First-principles data

The (001) surface of MnP-type FeAs in Pnma (8.9 Å film) was studied in HSE (remark: not the ground state), where its magnetic moment per atom equals 1.2 μB per atom. a (001)-oriented Lu2ZrO5 surface in #63 (5.4 Å thick) was studied in HISS+SOC (remark: doubtful: it includes the strain energy of another functional's geometry), where its surface energy equals 1.6 J/m².